Calculated properties

Within LDA, neutral interstitial carbon (C_i) in Cr6P4Zr (space group No. 187) (simulation box of 33 atoms) is found to have a density of states within about 0.4 eV of the Fermi level of 0.958 states/eV per atom, a spin polarisation near the Fermi level of 23.91 %, a net spin moment of the cell of 11.51 μB and a largest spin moment on one atom of 1.171 μB. A neutral Ni-on-Co antisite (next to 6 Co and 6 Ni) in Co7Ni2 (space group P-31m) (27-atom cell) was studied in HSE06 (remark: doubtful: the cells may be in different spin or electronic states, so their differences needn't come from the stated change), where its density of states within about 0.4 eV of the Fermi level equals 0.286 states/eV per atom, its spin polarisation near the Fermi level equals -47.54 %, its net spin moment of the cell equals 44.81 μB and its largest spin moment on one atom equals 2.132 μB. Strontium on the tungsten site (Sr_W) in Al12W (space group No. 204) (1 out of 4) was studied in HSE06, where its density of states within about 0.4 eV of the Fermi level equals 0.304 states/eV per atom. Within r²SCAN-L, chromium on the manganese site (Cr_Mn) in MnTiVW (space group No. 216) (1 out of 8) is found to have a density of states within about 0.4 eV of the Fermi level of 1.167 states/eV per atom. Within LAK, CrTa3 (space group No. 225) is found to have a density of states within about 0.4 eV of the Fermi level of 1.167 states/eV per atom. Within r²SCAN+rVV10, a neutral titanium monovacancy (V_Ti) in CNTi6 (space group No. 163) (simulation box of 48 atoms) is found to have a density of states within about 0.4 eV of the Fermi level of 0.857 states/eV per atom. CaF2-type NiSi2 was studied in r²SCAN+SOC, where its density of states within about 0.4 eV of the Fermi level equals 0.283 states/eV per atom. Within BEEF-vdW, Ag12Ga3Sn (space group P4/mmm) (remark: doubtful) is found to have a density of states within about 0.4 eV of the Fermi level of 0.348 states/eV per atom.